Ni3Al (No. 221), randomly distributed Al vacancies, 2.9 per 100 lattice sites, i.e. 12% of the Al sublattice, ferromagnetic initialization by PBEsol → shortest Al–Al distance 3.40 Å, closest Al···Ni contact 2.43 Å, shortest Ni–Ni distance 2.36 Å